Formula  Symmetry  System  Theory  Result
Zn4IrSc  F-43m, #216  -  HSE06  calculated minimum vertical gap between the valence and conduction bands 0.99 eV; calculated SOC-corrected band gap 0.95 eV; calculated min. direct gap (incl. SOC) 0.95 eV
Pt3MnLa2Sb4  P-4m2, #115  -  r²SCAN  d(log moment)/d(log volume) 0.46; B 103 GPa
AgRuO3  R-3  99Ru Mössbauer spectrum  r²SCAN  isomeric shift of ruthenium referred to Ru metal -0.04 mm/s; Ru quadrupole coupling constant 0.46 mm/s; main component Vzz of the EFG tensor at Ru 5.96 ×10²¹ V/m²; Ru-site field-gradient asymmetry parameter 0.00
VRb3F6  P-1, #2  -  r2SCAN+U  minimum V–F interatomic distance 1.94 Å; minimum Rb–F interatomic distance 2.68 Å